Simulation summary

| formula | space group | system | method | remark | substitution energy [eV] |
|---|---|---|---|---|---|
| TiCoNiSi3 | R3m, no. 160 | Sc substitutional on Ti (ScTi), under -1% of biaxial strain in the (0001) plane (on the ordered crystal's own axes), 1 in 4 | PET-OMAD-S (machine-learned potential) | - | 0.52 |
| ordered NbS0.75Se1.25 | P3m1, no. 156 | Br substitutional on Se (BrSe) (site 5 of 5), 1 in 15 | PBE+D3(BJ) | - | -0.53 |
| beta-silicon nitride | - | Ga substitutional on Si (GaSi), 1 in 12 | PW91 | doubtful: it includes the strain energy of another functional's geometry | 3.35 |
| delafossite PdCoO2 | R-3m, no. 166 | Cl substitutional on O (ClO), 1 in 14 | DFT (PBE) | - | 2.95 |